At the r2SCAN level, Ta substituting for Si at the (211) twin boundary in C11b WSi₂ (substituting on the most compressed Si site, one solute atom per 0.85 nm²) (remark: not checked against measurements) shows an impurity segregation energy with respect to a substitutional lattice site in bulk WSi₂ (negative if bound) of -0.92 eV.

At the RPBE//rev-vdW-DF2 level, the reaction Ir(EtCp)(cod)* → Ir(cyclo[C(CHCH3)CHCHCHCH])(cod)* + H* on Ir(211) precovered with 7.7 CO per nm² (1.82 nm² cell, cod: 1,5-cyclooctadiene) (remark: any barrier to entering the layer is left out) shows an apparent activation energy relative to the gas-phase reactant of 1.94 eV.

According to r2SCAN+rVV10 on rescaled rev-vdW-DF2 geometries, N diffusion toward the bulk at the Al-terminated Al₃Ti(110) surface (the most weakly bound atom of an adsorbed layer of 10.0 N atoms/nm² (7 per cell), with the others left on the surface, from its most stable site up to 2.15 Å deep to that 2.15 to 5 Å deep) (remark: not checked against measurements; the layer reconstructs the surface, and other reconstructions may be lower; a whole plane shifted sideways, so it may depend on the slab's size; metastable, as a structure with a displaced host atom lies lower; the saddle leads to a state with a displaced host atom; not the effective barrier, as the route passes a lower minimum that would trap the atom) has a saddle-point energy relative to the initial site, ZPE not included of 1.54 eV.

At the optB88-vdW//rev-vdW-DF2 level, the reaction Ru(dmbd)(CO)3* → Ru(CO)3* + dmbd* on Al-terminated RuAl(100) precovered with 1.2 dmbd per nm² (1.61 nm² cell, dmbd: 2,3-dimethylbutadiene) (remark: the same calculation in rev-vdW-DF2 missed its lab check on clean surfaces' barriers; any barrier to entering the layer is left out) shows an apparent activation energy relative to the gas-phase reactant of -0.92 eV.